Zr₂CO [P4/mmm, #123]; SevenNet-l3i5 (machine-learned potential); mean atomic volume 12.5 Å3/atom
Ta3NbS8 [C2/m]; PBE+D3(BJ); length of lattice vector a 23.86 Å; lattice constant b 3.329 Å; lattice parameter c 5.763 Å; β (conventional cell) 94.40 deg
Pt2Mo-type VNi₂, (001) slab, t_film = 18.8 Å; GGA-PBE; D(E) averaged from about 0.2 eV below to about 0.2 eV above E_F 1.039 states/eV per atom
V2O5 [Pmmn], (010) surface, 5.8 Å film; DFT-LDA; ionization potential 6.57 eV
MgBe2As2 [P-3m1], (11-20) surface, 11.3 Å film; DFT-LDA (remark: doubtful: it includes the strain energy of another functional's geometry); γ_surf 0.89 J/m²
AgCuAl [C2/m, #12], (100) slab, t_film = 6.6 Å; GGA-PBEsol; D(E) averaged from about 0.2 eV below to about 0.2 eV above E_F 0.309 states/eV per atom
HfSnSe₂Te₂ [Pm, #6], two-dimensional (2D) nanosheet, number of layers: 1; DFT-LDA (remark: doubtful); E_vac − E_F 5.36 eV
α-cristobalite-like carbon dioxide [P4₁2₁2, #92], boron replacing carbon (BC), 12.5% B substitution; GGA-PBE (remark: doubtful: the moment doesn't fit the electron count, so bands are partly filled on this k-mesh); calculated widest gap in the density of states around E_F 6.777 eV; calculated energy of the lowest unoccupied state relative to the highest occupied state 0.000 eV